At the r²SCAN+rVV10 level, the band of the Si-O stretch of OH bonded to Si (mixed with the motion of the slab's own bonds; one mode per cell) at the reacting site before the step O-MoCl4* + H2S → O-MoCl3(SH)* + HCl (earlier: MoCl5 binds at O-H and loses Cl as HCl) on α-cristobalite SiO2(101) with 4.9 single silanols per nm² (1.6 nm² cell) shows an average bond length for the stretching mode of 1.629 Å, a k∥ (Cartesian, interatomic, along the bond) of 26.4 eV/Å² and a contrib. of named motion to band of 67 %.